| Crystal | Space group | Functional | Remark | Energy of mixing from LiMnVO4 and LiFeVO4 in the Cmcm structure [meV/atom] |
|---|---|---|---|---|
| V2FeMnLi2O8 | C2/m | GGA-PBEsol | doubtful | 6.424 |